* epitaxial Rh film lattice-matched in plane to bare cubic TaN(100): r²SCAN+rVV10 (remark: this method missed its lab check on wetting; depends on the slab's thickness, as the crystal is unstable; includes a change of the substrate itself; a soft, vacancy-free slab, unlike the real crystal) ΔE per atom for adding monolayer 2 from unstrained bulk metal 0.56 eV